Q: What does a collision-limit estimate on ωB97M-V//PBE0-D3(BJ) give for the gas-phase reaction NI → N + I (remark: not checked against measurements)?
A: The log10 of an upper bound on the high-pressure rate constant in s⁻¹ (200 °C) is -1.9, the log10 of an upper bound on the high-pressure rate constant in s⁻¹ (300 °C) is 1.0 and the log10 of an upper bound on the high-pressure rate constant in s⁻¹ (400 °C) is 3.0.

Task: estimate the a collision-limit estimate on PBE0-D3(BJ) result for the gas-phase reaction YCp2(NH2) → YCp2 + NH2 (remark: not checked against measurements).
Answer: log10 of an upper bound on the high-pressure rate constant in s⁻¹ (200 °C) -26.3, log10 of an upper bound on the high-pressure rate constant in s⁻¹ (300 °C) -18.5 and log10 of an upper bound on the high-pressure rate constant in s⁻¹ (400 °C) -13.0

Q: What does a collision-limit estimate on CCSD(T)//PBE0-D3(BJ) give for the gas-phase reaction SiH3(CF3) → SiH2(CF3) + H (remark: not checked against measurements)?
A: The log10 of an upper bound on the high-pressure rate constant in s⁻¹ (200 °C) is -25.7, the log10 of an upper bound on the high-pressure rate constant in s⁻¹ (300 °C) is -18.2 and the log10 of an upper bound on the high-pressure rate constant in s⁻¹ (400 °C) is -12.9.

Q: What does a collision-limit estimate on PBE0-D3(BJ) give for the gas-phase reaction ZrF4(thf) → ZrF4 + THF (thf: tetrahydrofuran) (remark: not checked against measurements)?
A: The log10 of an upper bound on the high-pressure rate constant in s⁻¹ (200 °C) is 7.9, the log10 of an upper bound on the high-pressure rate constant in s⁻¹ (300 °C) is 9.6 and the log10 of an upper bound on the high-pressure rate constant in s⁻¹ (400 °C) is 10.7.

Task: estimate the a collision-limit estimate on ωB97M-V//PBE0-D3(BJ) result for the gas-phase reaction Mg(Me-amd)2 → Mg(Me-amd) + Me-amd (Me-amd: N,N'-dimethylacetamidinato) (remark: not checked against measurements).
Answer: log10 of an upper bound on the high-pressure rate constant in s⁻¹ (200 °C) -28.1, log10 of an upper bound on the high-pressure rate constant in s⁻¹ (300 °C) -19.7 and log10 of an upper bound on the high-pressure rate constant in s⁻¹ (400 °C) -13.7

Task: estimate the a collision-limit estimate on ωB97M(2)//PBE0-D3(BJ) result for the gas-phase reaction Si(NMe2)3(OEt) → Si(NMe2)3 + OEt (remark: not checked against measurements).
Answer: log10 of an upper bound on the high-pressure rate constant in s⁻¹ (200 °C) -35.1, log10 of an upper bound on the high-pressure rate constant in s⁻¹ (300 °C) -25.3 and log10 of an upper bound on the high-pressure rate constant in s⁻¹ (400 °C) -18.4

Task: estimate the a collision-limit estimate on r2SCAN-D4//PBE0-D3(BJ) result for the gas-phase reaction SeHCl → SeCl + H (remark: not checked against measurements).
Answer: log10 of an upper bound on the high-pressure rate constant in s⁻¹ (200 °C) -16.5, log10 of an upper bound on the high-pressure rate constant in s⁻¹ (300 °C) -10.9 and log10 of an upper bound on the high-pressure rate constant in s⁻¹ (400 °C) -6.9

Q: What does a collision-limit estimate on r2SCAN-D4//PBE0-D3(BJ) give for the gas-phase reaction NiCl2(AsH3) → NiCl2 + AsH3 (remark: not checked against measurements)?
A: The log10 of an upper bound on the high-pressure rate constant in s⁻¹ (200 °C) is 8.3, the log10 of an upper bound on the high-pressure rate constant in s⁻¹ (300 °C) is 9.5 and the log10 of an upper bound on the high-pressure rate constant in s⁻¹ (400 °C) is 10.4.

Task: estimate the a collision-limit estimate on ωB97M(2)//PBE0-D3(BJ) result for the gas-phase reaction Ca(dmae)2 → Ca(dmae) + dmae (dmae: 2-dimethylaminoethoxo) (remark: not checked against measurements).
Answer: log10 of an upper bound on the high-pressure rate constant in s⁻¹ (200 °C) -29.4, log10 of an upper bound on the high-pressure rate constant in s⁻¹ (300 °C) -20.6 and log10 of an upper bound on the high-pressure rate constant in s⁻¹ (400 °C) -14.5

Task: estimate the a collision-limit estimate on PBE0-D3(BJ) result for the gas-phase reaction Hf(NMe2)(OMe)3 → Hf(OMe)3 + NMe2 (remark: not checked against measurements).
Answer: log10 of an upper bound on the high-pressure rate constant in s⁻¹ (200 °C) -18.9, log10 of an upper bound on the high-pressure rate constant in s⁻¹ (300 °C) -12.0 and log10 of an upper bound on the high-pressure rate constant in s⁻¹ (400 °C) -7.1

Task: estimate the a collision-limit estimate on ωB97M(2)//PBE0-D3(BJ) result for the gas-phase reaction HfCl3(Me-amd) → HfCl2(Me-amd) + Cl (Me-amd: N,N'-dimethylacetamidinato) (remark: not checked against measurements).
Answer: log10 of an upper bound on the high-pressure rate constant in s⁻¹ (200 °C) -39.2, log10 of an upper bound on the high-pressure rate constant in s⁻¹ (300 °C) -29.5 and log10 of an upper bound on the high-pressure rate constant in s⁻¹ (400 °C) -22.7

Q: What does a collision-limit estimate on CCSD(T)//PBE0-D3(BJ) give for the gas-phase reaction GaCl3(py) → GaCl3 + pyridine (py: pyridine) (remark: not checked against measurements)?
A: The log10 of an upper bound on the high-pressure rate constant in s⁻¹ (200 °C) is 1.6, the log10 of an upper bound on the high-pressure rate constant in s⁻¹ (300 °C) is 4.4 and the log10 of an upper bound on the high-pressure rate constant in s⁻¹ (400 °C) is 6.4.

Task: estimate the a collision-limit estimate on ωB97M-V//PBE0-D3(BJ) result for the gas-phase reaction MoCl(OiPr)4 → MoCl(OiPr)3 + OiPr (remark: not checked against measurements).
Answer: log10 of an upper bound on the high-pressure rate constant in s⁻¹ (200 °C) -9.5, log10 of an upper bound on the high-pressure rate constant in s⁻¹ (300 °C) -4.3 and log10 of an upper bound on the high-pressure rate constant in s⁻¹ (400 °C) -0.7

Q: What does a collision-limit estimate on ωB97M-V//PBE0-D3(BJ) give for the gas-phase reaction BMe2(hmds) → BMe2 + hmds (hmds: bis(trimethylsilyl)amido) (remark: not checked against measurements)?
A: The log10 of an upper bound on the high-pressure rate constant in s⁻¹ (200 °C) is -37.8, the log10 of an upper bound on the high-pressure rate constant in s⁻¹ (300 °C) is -27.4 and the log10 of an upper bound on the high-pressure rate constant in s⁻¹ (400 °C) is -20.1.

Task: estimate the a collision-limit estimate on CCSD(T)//PBE0-D3(BJ) result for the gas-phase reaction Ga(CH2Ph)Cl2 → GaCl2 + CH2Ph (remark: not checked against measurements).
Answer: log10 of an upper bound on the high-pressure rate constant in s⁻¹ (200 °C) -10.3, log10 of an upper bound on the high-pressure rate constant in s⁻¹ (300 °C) -5.1 and log10 of an upper bound on the high-pressure rate constant in s⁻¹ (400 °C) -1.5

Q: What does a collision-limit estimate on r2SCAN-D4//PBE0-D3(BJ) give for the gas-phase reaction Sn(NMe2)3(OH) → Sn(NMe2)2(OH) + NMe2 (remark: not checked against measurements)?
A: The log10 of an upper bound on the high-pressure rate constant in s⁻¹ (200 °C) is 0.2, the log10 of an upper bound on the high-pressure rate constant in s⁻¹ (300 °C) is 3.7 and the log10 of an upper bound on the high-pressure rate constant in s⁻¹ (400 °C) is 6.1.

Q: What does a collision-limit estimate on ωB97M(2)//PBE0-D3(BJ) give for the gas-phase reaction Ta(nPr)Cl4 → TaCl4 + nPr (remark: not checked against measurements)?
A: The log10 of an upper bound on the high-pressure rate constant in s⁻¹ (200 °C) is -4.7, the log10 of an upper bound on the high-pressure rate constant in s⁻¹ (300 °C) is -0.4 and the log10 of an upper bound on the high-pressure rate constant in s⁻¹ (400 °C) is 2.7.

Q: What does a collision-limit estimate on r2SCAN-D4//PBE0-D3(BJ) give for the gas-phase reaction [InMe2F]2 → 2 InMe2F (remark: not checked against measurements)?
A: The log10 of an upper bound on the high-pressure rate constant in s⁻¹ (200 °C) is -2.9, the log10 of an upper bound on the high-pressure rate constant in s⁻¹ (300 °C) is 0.9 and the log10 of an upper bound on the high-pressure rate constant in s⁻¹ (400 °C) is 3.5.

Q: What does a collision-limit estimate on r2SCAN-D4//PBE0-D3(BJ) give for the gas-phase reaction GaMe2(NSi2H6) → GaMe2 + NSi2H6 (NSi2H6: disilylamido) (remark: not checked against measurements)?
A: The log10 of an upper bound on the high-pressure rate constant in s⁻¹ (200 °C) is -23.8, the log10 of an upper bound on the high-pressure rate constant in s⁻¹ (300 °C) is -16.3 and the log10 of an upper bound on the high-pressure rate constant in s⁻¹ (400 °C) is -11.0.

Task: estimate the a collision-limit estimate on ωB97M-V//PBE0-D3(BJ) result for the gas-phase reaction In(dmp)3 → In(dmp)2 + dmp (dmp: 3-dimethylaminopropyl) (remark: not checked against measurements).
Answer: log10 of an upper bound on the high-pressure rate constant in s⁻¹ (200 °C) -8.7, log10 of an upper bound on the high-pressure rate constant in s⁻¹ (300 °C) -3.3 and log10 of an upper bound on the high-pressure rate constant in s⁻¹ (400 °C) 0.5

Task: estimate the a collision-limit estimate on r2SCAN-D4//PBE0-D3(BJ) result for the gas-phase reaction Rh(iPr-amd)(chd) → Rh(iPr-amd) + chd (chd: 1,3-cyclohexadiene, iPr-amd: N,N'-diisopropylacetamidinato) (remark: not checked against measurements; a ground state's spin is unsure).
Answer: log10 of an upper bound on the high-pressure rate constant in s⁻¹ (200 °C) -16.9, log10 of an upper bound on the high-pressure rate constant in s⁻¹ (300 °C) -10.4 and log10 of an upper bound on the high-pressure rate constant in s⁻¹ (400 °C) -5.8

Task: estimate the a collision-limit estimate on ωB97M-V//PBE0-D3(BJ) result for the gas-phase reaction Ge(iBu)Cl3 → GeCl3 + iBu (remark: not checked against measurements).
Answer: log10 of an upper bound on the high-pressure rate constant in s⁻¹ (200 °C) -15.3, log10 of an upper bound on the high-pressure rate constant in s⁻¹ (300 °C) -9.1 and log10 of an upper bound on the high-pressure rate constant in s⁻¹ (400 °C) -4.7

Q: What does a collision-limit estimate on ωB97M(2)//PBE0-D3(BJ) give for the gas-phase reaction Y(iPr)3 → Y(iPr)2 + iPr (remark: not checked against measurements)?
A: The log10 of an upper bound on the high-pressure rate constant in s⁻¹ (200 °C) is -7.8, the log10 of an upper bound on the high-pressure rate constant in s⁻¹ (300 °C) is -3.1 and the log10 of an upper bound on the high-pressure rate constant in s⁻¹ (400 °C) is 0.3.

Q: What does a collision-limit estimate on ωB97M-V//PBE0-D3(BJ) give for the gas-phase reaction [Bi(OEt)3]2 → 2 Bi(OEt)3 (remark: not checked against measurements)?
A: The log10 of an upper bound on the high-pressure rate constant in s⁻¹ (200 °C) is 10.8 and the log10 of an upper bound on the high-pressure rate constant in s⁻¹ (300 °C) is 12.6.

Q: What does a collision-limit estimate on ωB97M-V//PBE0-D3(BJ) give for the gas-phase reaction BFCl2 → BCl2 + F (remark: not checked against measurements)?
A: The log10 of an upper bound on the high-pressure rate constant in s⁻¹ (200 °C) is -59.4, the log10 of an upper bound on the high-pressure rate constant in s⁻¹ (300 °C) is -46.0 and the log10 of an upper bound on the high-pressure rate constant in s⁻¹ (400 °C) is -36.6.

Q: What does a collision-limit estimate on ωB97M-V//PBE0-D3(BJ) give for the gas-phase reaction PdBr → Pd + Br (remark: not checked against measurements)?
A: The log10 of an upper bound on the high-pressure rate constant in s⁻¹ (200 °C) is -10.3, the log10 of an upper bound on the high-pressure rate constant in s⁻¹ (300 °C) is -6.1 and the log10 of an upper bound on the high-pressure rate constant in s⁻¹ (400 °C) is -3.1.

Task: estimate the a collision-limit estimate on ωB97M(2)//PBE0-D3(BJ) result for the gas-phase reaction SiMe → Si + Me (remark: not checked against measurements).
Answer: log10 of an upper bound on the high-pressure rate constant in s⁻¹ (200 °C) -16.1, log10 of an upper bound on the high-pressure rate constant in s⁻¹ (300 °C) -10.5 and log10 of an upper bound on the high-pressure rate constant in s⁻¹ (400 °C) -6.5

Q: What does a collision-limit estimate on PBE0-D3(BJ) give for the gas-phase reaction Ti(NHtBu)4 → Ti(NHtBu)3 + NHtBu (remark: not checked against measurements)?
A: The log10 of an upper bound on the high-pressure rate constant in s⁻¹ (200 °C) is -15.3, the log10 of an upper bound on the high-pressure rate constant in s⁻¹ (300 °C) is -9.0 and the log10 of an upper bound on the high-pressure rate constant in s⁻¹ (400 °C) is -4.6.

Q: What does a collision-limit estimate on r2SCAN-D4//PBE0-D3(BJ) give for the gas-phase reaction Cu(OiPr) → Cu + OiPr (remark: not checked against measurements)?
A: The log10 of an upper bound on the high-pressure rate constant in s⁻¹ (200 °C) is -12.2, the log10 of an upper bound on the high-pressure rate constant in s⁻¹ (300 °C) is -7.1 and the log10 of an upper bound on the high-pressure rate constant in s⁻¹ (400 °C) is -3.6.

Q: What does a collision-limit estimate on ωB97M-V//PBE0-D3(BJ) give for the gas-phase reaction [Ir(CO)4]2 → 2 Ir(CO)4 (remark: not checked against measurements; the dimer is a loose pair)?
A: The log10 of an upper bound on the high-pressure rate constant in s⁻¹ (200 °C) is -1.1, the log10 of an upper bound on the high-pressure rate constant in s⁻¹ (300 °C) is 2.6 and the log10 of an upper bound on the high-pressure rate constant in s⁻¹ (400 °C) is 5.2.

Task: estimate the a collision-limit estimate on ωB97M(2)//PBE0-D3(BJ) result for the gas-phase reaction Se(OH) → Se + OH (remark: not checked against measurements).
Answer: log10 of an upper bound on the high-pressure rate constant in s⁻¹ (200 °C) -15.1, log10 of an upper bound on the high-pressure rate constant in s⁻¹ (300 °C) -9.7 and log10 of an upper bound on the high-pressure rate constant in s⁻¹ (400 °C) -6.0

Task: estimate the a collision-limit estimate on CCSD(T)//PBE0-D3(BJ) result for the gas-phase reaction SiFCl3 → SiFCl2 + Cl (remark: not checked against measurements).
Answer: log10 of an upper bound on the high-pressure rate constant in s⁻¹ (200 °C) -33.6, log10 of an upper bound on the high-pressure rate constant in s⁻¹ (300 °C) -24.7 and log10 of an upper bound on the high-pressure rate constant in s⁻¹ (400 °C) -18.4